Computed values

DFT (LDA) gives WMoRu4Cu2 in Amm2 a mean density of states in a window of roughly ±0.2 eV centred on EF of 0.955 states/eV per atom. hybrid DFT (HSE06) predicts that Ti2VSi6 in C222 has a mean density of states in a window of roughly ±0.2 eV centred on EF of 0.254 states/eV per atom.